Calculated properties

HSE06 predicts that LiTlSSe [C2, monoclinic] has a computed widest gap near the Fermi level of 1.855 eV and a computed gap between filled and empty levels of 1.855 eV.

HSE06 gives the (110) surface of Sc3RuAg2 [P4/mmm] (4.6 Å film) (remark: doubtful: it includes the strain energy of another functional's geometry) a surface energy of 1.39 J/m2.

TASK predicts that cadmium oxide (0001) [P6_3/mmc, hexagonal] (slab thickness = 9.5 Å) has an electron affinity of 3.43 eV.

PBEsol predicts that neutral Ar_{i} in Sr3Ag8Sn [Cm, monoclinic] (36-atom simulation cell, with respect to the elemental phases) has a formation energy of 3.48 eV.

PBEsol predicts that Fe2Co [Fmmm, orthorhombic] has a volume of 11.0 Å³/atom.

HSE06 gives As substituting for Ti in LiNbO3-type MgTiO3 [R3c] (1 in 8) (remark: doubtful: it includes the strain energy of another functional's geometry) a substitution energy of 7.29 eV.

optB86b-vdW gives a neutral Sr vacancy (site 2 of 2) in Sr3Al2MoO9 [P-3m1] (45-atom cell) a computed widest gap near the Fermi level of 1.578 eV and a computed gap between filled and empty levels of 0.000 eV.

OFR2 gives Sc5Si2Sb [Fmmm, orthorhombic] a density of states within about 0.4 eV of the Fermi level of 1.149 states/eV per atom.